Computed values

HSE03 run on wurtzite ZnS (P63mc), neutral H interstitial, under -0.5% of biaxial strain in the (0001) plane, 36-atom cell finished: computed largest energy gap near the Fermi level = 2.017 eV, computed HOMO-LUMO gap = 0.696 eV, maximum local spin moment = 0.195 μB [experimental value: undoped ZnS (2H, P63mc): band gap = 3.91 eV (2 K, gap at Gamma)]